formula; space group; method; alloy formation enthalpy from the Pmn21 parent compounds Cu2HgGeS4 and Cu2HgGeTe4 [meV atom⁻¹]
monoclinic Cu4Hg2Ge2Te3S5; Pm, monoclinic; r²SCAN; 42.63